First-principles data

When interstitial F at the Si-terminated CoSi2(111) ∥ Ta-terminated WC-prototype TaN(0001) coincidence interface (interfacial solute density of one atom per 0.86 nm², 7:12 surface cells in coincidence at 10.9°, TaN side strained by -2.2% and -2.2%) is calculated with DFT-r2SCAN (remark: not checked against measurements; an idealized interface, with no sites tried inside the TaN), the segregation energy from its most stable form, which pushes one Co off its site into an interstice, in bulk CoSi2 (negative if bound) (most stable site) is -0.98 eV. We ran DFT-PBEsol on interstitial B at the coincidence interface of Si-terminated CoSi2(111) with Ti(0001) (one solute atom per 0.86 nm², matched at 7:12 surface cells, rotated by 10.9°, Ti strained by -2.2% and -2.2%) (remark: not checked against measurements; an idealized interface, with no sites tried inside the Ti; the partner has distorted; it's nearly two separate defects in one place; the interface was relaxed in a higher electronic state) and found that its segregation energy from its most stable form, which pushes one Co off its site into an interstice, in bulk CoSi2 (negative if bound) (most stable site) is -1.75 eV. When the Si-terminated CoSi2(111)/Ru(0001) coincidence interface containing interstitial F (one solute per 0.86 nm² of interface, lattice-matched at 7:13 surface cells with a 5.2° twist, mismatch strain of 2% and 2% taken up by Ru) is calculated with DFT-r2SCAN (remark: not checked against measurements; an idealized interface, with no sites tried inside the Ru), the segregation energy from its most stable form, which pushes one Co off its site into an interstice, in bulk CoSi2 (negative if bound) (most stable site) is -0.42 eV.